PBEsol predicts that Ti3MoCN3 (Amm2) has a lowest optical phonon at the zone centre (negative if imaginary) of 136.7 cm⁻¹.